splitting of surface-bound SiIN(C(CH3)(NCH3))(CH3) into surface-bound SiN(C(CH3)(NCH3))(CH3) and one iodine adatom on the CsCl-type RuSi(110) face terminated by both ruthenium and silicon by harmonic transition-state theory on optB88-vdW//rev-vdW-DF2 (remark: the same calculation in rev-vdW-DF2 missed its lab check on barriers; the surface itself rearranges) → log10(k1/s⁻¹), forward step, T = 200 °C 8.1, log10(k1/s⁻¹), forward step, T = 300 °C 8.9, log10(k1/s⁻¹), forward step, T = 400 °C 9.4, log10 of the reverse rate coefficient in s⁻¹ per surface site at 300 °C, for unit coverages of the reacting species 10.5
the aqueous oxidation of the Ge-Si bond of GeH2-Si on an edge of a ten-atom cage cut from silicon and capped with H, as on a (100) face, with Si elsewhere (a cluster model of SiGe) by HO2⁻, 3 further explicit waters, etchant at 1 mol/L, multistep oxidation by LC-ωPBE-D3(BJ)/SMD//B3LYP-D4 (remark: this method missed its lab check; ωB97M-V's barriers for Ge and SiGe are far above those from measured etch rates) → largest free energy barrier at 25 °C measured from the reactants or any preceding minimum 93.1 kJ/mol, log10 of the per-bond transition state theory rate in s⁻¹ at 25 °C in 1 M etchant -3.5
adsorbate-free Ru(0001), band of the rock of CH3 bonded to N (the 3rd highest in wavenumber of 3 such; 2 modes per cell) at the reacting site before the step NMe2* + H* → HNMe2 (earlier: HNMe2 dissociates at a bond to H), 1.0 nm² cell by r²SCAN+rVV10 (remark: not checked against measurements) → integrated IR absorption intensity per cell, polarised along the surface normal 0.1 km/mol
a-Si3N4 with 4.3 NH2 sites and 4.3 NH sites per nm² of surface, C atom (bonded to 3 H and Al; one of 3 alike) of intact adsorbed AlMe3, coverage 0.86 per nm² by r²SCAN ΔSCF on r²SCAN+rVV10 geometries (remark: not checked against measurements; one small patch, and a learned potential made the glass; the surface is metastable, as it has a lower form) → chemical shift of the carbon 1s binding energy relative to carbon bound to 3 H and Al in vapour-phase trimethylaluminium -2.44 eV, C 1s XPS binding energy shift due to initial-state effects, relative to C attached to 3 H and Al in trimethylaluminum (TMA) vapor -1.14 eV, final-state (screening) part of the C 1s shift (relative to C bonded to 3 H and Al in gaseous AlMe3) -1.30 eV
amorphous Ga-Zn oxide (Ga:Zn = 1:1), O vacancy holding two H (charge +1; as two H on metals; the missing O was bonded to 2 Ga and 1 Zn; nearest metals Ga at 2.0 Å, Zn at 2.0 Å, Ga at 2.4 Å, Zn at 3.1 Å and Ga at 3.2 Å) by HSE06 hybrid DFT (remark: not checked against measurements; a learned potential made the glass; the structure isn't a minimum in HSE06) → energy relative to the average of the two neighboring charge states (positive if this form is never stable) 1.99 eV
clean Cu2O(111) surface, ordered monolayer of the carboxylic acid C12H24O3 (R-COOH → RCOO* + H*, R = 11-hydroxyundecyl, H* on a surface anion), 3.23 molecules per nm², 1 per cell by rev-vdW-DF2 (remark: this kind of calculation missed its lab check; such changes were mostly too negative; a non-stoichiometric surface may be more stable; protons moved, so the layer isn't quite the equation's product; includes a rearrangement of the surface) → change in work function after coating, taken as the vacuum-level step with band bending neglected -1.13 eV
amorphous InGaZnO4 of low density (5.53 g/cm³), Ga atom (bonded to 4 O; 3.00 Å from the defect) at an O vacancy holding two H (charge 0; as two H on metals; the missing O was bonded to 2 In and 2 Zn; nearest metals In at 2.0 Å, Zn at 2.2 Å, In at 2.3 Å, Zn at 2.5 Å and Zn at 3.5 Å) by r2SCAN meta-GGA (remark: not checked against measurements; a learned potential made the glass; with the core hole its sign may differ) → initial-state ΔBE(Ga 1s) vs. the Ga mean in the defect-free film 0.37 eV, initial-state Ga 1s core-level binding energy shift relative to the same atom in the defect-free structure -0.16 eV
Mo_i in amorphous Zr2Al2O7, charge 0, mean over cells by r2SCAN meta-GGA (remark: a learned potential made the glass) → Q_Bader(Mo) at the initial minimum of the migration path 0.85 e, initial-state total magnetic moment for migration 0 μ_B, minimum Mo–neighbour separation at the beginning of the migration path 2.10 Å, deformation energy of the glass, initial site of the hop 2.58 eV
gaseous ZrCl4(CO) by PBE0-D3(BJ) → magnitude of the dipole moment 2.29 D, HOMO level -9.39 eV, computed HOMO/LUMO gap, ΔEH-L 6.45 eV, zero-point vibrational energy 31.7 kJ/mol, S° at T = 298 K 432 J/(mol K), harmonic frequency of the strongest IR band 408 cm-1
perovskite cell of 8 SrHfO3 units with 2 of its strontium atoms replaced by calcium, one quasi-random cell, stress-free, space group P21/m, pseudocubic axes a ≤ b ≤ c by DFT-LDA (remark: the same calculation in r2SCAN+rVV10 missed its lab check) → soft-mode frequency (E ∥ a) 94 cm-1, soft-mode frequency along the b axis 103 cm-1, wavenumber of the soft transverse optical phonon polarised along c 191 cm-1, relative weight of the soft mode in the phonon part of the permittivity (E ∥ a) 0.11, relative contribution of the soft mode to the lattice dielectric constant along b 0.12, soft-mode fraction of the ionic dielectric constant along c 0.15
phosphosilicate glass (PSG) with P:Si = 1:8 (Si32P4O74 model), one Cl2 molecule by transition-state theory on r²SCAN on r²SCAN+rVV10 geometries (remark: not checked against measurements; the glass is a bond-switching model; uncertain by an order of magnitude or more; a real film may be far more permeable; in some cells what the saddle joins is unconfirmed, or the top is approximate, as no saddle converged, or the gas only turns or shifts at the saddle) → base-10 logarithm of the dilute-gas permeability P in mol/(m s Pa) at 25 °C, median across 5 cells -50.2, base-10 logarithm of the dilute-gas permeability P in mol/(m s Pa) at 200 °C, median across 5 cells -37.5, base-10 logarithm of the dilute-gas permeability P in mol/(m s Pa) at 400 °C, median across 5 cells -31.1, base-10 logarithm of the dilute-gas permeability P in mol/(m s Pa) at 900 °C, median across 5 cells -24.4
Zr2Al (space group I4/mcm, tetragonal), r2SCAN structure by r²SCAN with spin–orbit coupling → ρ₀λ product along a (constant mean free path approximation) 15.4 ×10⁻¹⁶ Ω m², ρ₀λ product along c (constant mean free path approximation) 9.70 ×10⁻¹⁶ Ω m², product of bulk resistivity and electron mean free path ρ0λ (constant λ, conductivity averaged over directions) 12.9 ×10⁻¹⁶ Ω m²
Be + Ru system (two neutral atoms in free space), lowest electronic state found, relative to the separate atoms by scalar-relativistic LDA (remark: not checked against measurements) → V(r = 0.4 Å) 721.1 eV, V(r = 0.45 Å) 517.0 eV, V(r = 0.5 Å) 379.4 eV, V(r = 0.6 Å) 215.8 eV, V(r = 0.7 Å) 127.2 eV, V(r = 0.8 Å) 74.83 eV
tetragonal Nb3Si by rev-vdW-DF2 (remark: not checked against measurements) → harmonic formation free energy at 200 °C -0.397 eV per atom, harmonic formation free energy at 300 °C -0.392 eV per atom, harmonic formation free energy at 400 °C -0.387 eV per atom
C2/Al3Ta(110) (Al-terminated) by rev-vdW-DF2 (remark: this method missed its lab check) → ΔE_form (ref. CH4(g) and H2(g)) 3.96 eV
amorphous HfO2 with 6.7 OH per nm², reaction [C5H13O2Si]* + Ru(tmm)(CO)3 → [C5H13O2Si]Ru(tmm)(CO)2* + CO (Ru(tmm)(CO)3 = tricarbonyl(trimethylenemethane)ruthenium) at a full inhibitor layer of trimethoxy(propyl)silane (bound by Si(nPr)(OMe)3 + H* → SiC5H13O2* + CH4O; 2.5 per nm²), 1.19 nm² cell, gas at 10 Pa by transition-state theory on ωB97M-V//r²SCAN+rVV10 (remark: not checked against measurements; one patch of a glass that a learned potential made; with estimated vibrations) → base-10 logarithm of the per-site net rate in s⁻¹ at 150 °C, assuming no competing reactions -14.1, base-10 logarithm of the per-site net rate in s⁻¹ at 250 °C, assuming no competing reactions -11.5, base-10 logarithm of the per-site net rate in s⁻¹ at 350 °C, assuming no competing reactions -9.7
Al (space group Fm-3m), N migration by the interstitial mechanism by PBEsol + harmonic transition-state theory on rescaled r²SCAN geometries and vibrations (remark: the same calculation in r2SCAN missed its lab check on diffusivities) → log10 diffusivity (m²/s, T = 100 °C) -18.2, log10 diffusivity (m²/s, T = 400 °C) -12.7, log10 diffusivity (m²/s, T = 800 °C) -10.2, Arrhenius activation energy Ea of diffusion at 400 °C 0.92 eV, log₁₀ of the diffusivity prefactor in m²/s at 400 °C -5.8
gas-phase dissociation Sb(OMe)3⁺ → Sb(OMe)2 + OCH3⁺ (rearranged) by ωB97M-V//ωB97X-D3(BJ) (remark: not checked against measurements) → energy change on dissociation at 0 K 1.23 eV
the reaction SiClCH3* → SiCH3* + Cl* on Ni(111) by RPBE//rev-vdW-DF2 (remark: not checked against measurements) → ΔrE for separately adsorbed species -0.35 eV
α-cristobalite SiO2(101) with 4.9 F per nm², recoil ejection of O from the surface, kick 25° from the outward normal at a random open azimuth to the O atom, which has 2 O-Si bonds to the surface and lies 1.42 Å below the highest atom, 1.63 nm² cell at 0 K, one trajectory after a recoil of 14.03 eV by r²SCAN molecular dynamics → magnetisation integrated within the O's atomic spheres at t = 57.24 fs 1.53 μ_B
aqueous conversion of [NbO(O2)(OH)3(H2O)]²⁻ (distorted pentagonal bipyramidal, singlet, ligand bound by 2 O) to [Nb(O2)(OH)5]²⁻ (pentagonal bipyramidal, singlet, ligand bound by 2 O), balanced by liquid water; ligand, in any protonation state: peroxide by r²SCAN-D4/SMD//B3LYP-D4 with no outer waters (remark: not checked against measurements) → standard Gibbs free energy change at 25 °C -0.3 kJ/mol
Pca2₁ Hf0.5Zr0.5O2 with 6.25% Ge on the cation sites, clamped to the polar phase's (001) plane at -3% biaxial strain, in its own lowest orientation, one quasi-random Hf15Zr15Ge2O64 cell by r²SCAN+rVV10 → effective coordination number of Ge 5.7, mean bond distance of Ge to its bonded neighbours 1.921 Å, effective coordination number of Hf 6.5, mean bond distance of Hf to its bonded neighbours 2.114 Å, effective coordination number of Zr 6.5, mean bond distance of Zr to its bonded neighbours 2.133 Å
SiHMe3 adsorbed on Ge(100)-(2×1), with one Cl on each dimer atom, coverage 0.78 per nm², intact by rev-vdW-DF2//r²SCAN+rVV10 (remark: not checked against measurements) → Ead (negative values indicate attraction to the surface) -0.24 eV
gaseous Re(OMe)⁺, cation of: methoxorhenium by ωB97M-V//ωB97X-D3(BJ) → 2S+1 (ground state) 6